{"compound": "CsZnSbBr6", "space_group": "P312", "method": "r²SCAN+D3(BJ)", "remark": "doubtful", "electron effective mass [electron masses]": 1.53}
{"compound": "ZnCd₄S₄Te", "space_group": "I4̄", "method": "r2SCAN", "electron effective mass [electron masses]": 0.14}
{"compound": "BaMg₂S₃ (barium magnesium sulfide)", "space_group": "P3̄m1", "method": "r2SCAN", "electron effective mass [electron masses]": 0.51}
{"compound": "CsNaLiTaS₄", "space_group": "I4̄", "method": "PBEsol", "electron effective mass [electron masses]": 1.30}
{"compound": "InGaAl₂Sb₄ (indium gallium aluminum antimonide)", "space_group": "P4̄2m", "method": "PBEsol", "electron effective mass [electron masses]": 0.12}
{"compound": "RbSbTe₂", "space_group": "R3̄m", "method": "r2SCAN", "electron effective mass [electron masses]": 0.16}
{"compound": "LiICl2", "space_group": "P63/mmc", "method": "GAM", "electron effective mass [electron masses]": 0.59}
{"compound": "Sc₃InGaN₅ (scandium indium gallium nitride)", "space_group": "Imm2", "method": "r²SCAN+SOC", "remark": "doubtful", "electron effective mass [electron masses]": 0.84}
{"compound": "CsBeP (cesium beryllium phosphide)", "space_group": "P6₃/mmc", "method": "r2SCAN", "electron effective mass [electron masses]": 0.34}
{"compound": "MgZnSi2Sb2P2", "space_group": "C2", "method": "HSE06", "electron effective mass [electron masses]": 0.22}
{"compound": "Sn₂SiN₄", "space_group": "P2₁/m", "method": "r2SCAN", "electron effective mass [electron masses]": 0.23}
{"compound": "Cs₂Na₂STe", "space_group": "P4mm", "method": "HLE17", "electron effective mass [electron masses]": 0.33}
{"compound": "Cs₄TlI₃Cl₂", "space_group": "P1", "method": "r²SCAN+SOC", "remark": "doubtful", "electron effective mass [electron masses]": 1.73}
{"compound": "PbBi₂S₄ (lead bismuth sulfide)", "space_group": "R3̄m", "method": "r²SCAN+rVV10", "electron effective mass [electron masses]": 0.24}
{"compound": "SnC2N2O2", "space_group": "P-1", "method": "mBJ", "electron effective mass [electron masses]": 2.01}
{"compound": "GaAl₄Sb₂As₃", "space_group": "R3m", "method": "r2SCAN", "electron effective mass [electron masses]": 0.09}
{"compound": "SrNiH₆ (strontium nickel hydride)", "space_group": "R3̄m", "method": "TASK", "electron effective mass [electron masses]": 0.46}
{"compound": "Sc4SSeTe4", "space_group": "Pm", "method": "LAK", "remark": "doubtful", "electron effective mass [electron masses]": 0.60}
{"compound": "BaSrCa4P4", "space_group": "C2/m", "method": "mBEEF", "remark": "doubtful", "electron effective mass [electron masses]": 0.71}
{"compound": "Li2NaInCl6", "space_group": "R3", "method": "r2SCAN", "electron effective mass [electron masses]": 0.83}
{"compound": "ordered AlAs₀.₇₅Sb₀.₂₅", "space_group": "Pmm2", "method": "LDA", "electron effective mass [electron masses]": 0.17}
{"compound": "BaCaW₂O₈ (barium calcium tungsten oxide)", "space_group": "I4̄m2", "method": "PBEsol", "electron effective mass [electron masses]": 1.08}
{"compound": "Cu2ZnSiO4", "space_group": "C2/m", "method": "PBEsol", "electron effective mass [electron masses]": 0.52}
{"compound": "Rb₂PbZnF₆ (rubidium lead zinc fluoride)", "space_group": "Fm3̄m", "method": "BEEF-vdW", "electron effective mass [electron masses]": 0.68}
{"compound": "GaNbO₄ (gallium niobium oxide)", "space_group": "P2/c", "method": "PBEsol", "electron effective mass [electron masses]": 1.05}
{"compound": "Cu₂TlGaS₄ (copper thallium gallium sulfide)", "space_group": "I4̄", "method": "HSE06", "electron effective mass [electron masses]": 0.14}
{"compound": "InB₂AlN₄", "space_group": "I4̄", "method": "r2SCAN", "electron effective mass [electron masses]": 0.74}
{"compound": "InAl₄Sb₃As₂", "space_group": "I4̄m2", "method": "HSE06", "electron effective mass [electron masses]": 0.15}
{"compound": "La₂AlInO₆ (lanthanum aluminum indium oxide)", "space_group": "P2₁/c", "method": "r²SCAN+rVV10", "electron effective mass [electron masses]": 0.64}
{"compound": "BAl₄As₄Sb", "space_group": "I4̄m2", "method": "PBEsol", "remark": "doubtful: the gap is so narrow that the bands may be inverted", "electron effective mass [electron masses]": 0.16}
{"compound": "Ca₃Zn₅S₇Se", "space_group": "P3m1", "method": "HLE16", "electron effective mass [electron masses]": 0.40}
{"compound": "Mg₅VO₆ (magnesium vanadium oxide)", "space_group": "C2/m", "method": "LDA", "electron effective mass [electron masses]": 0.36}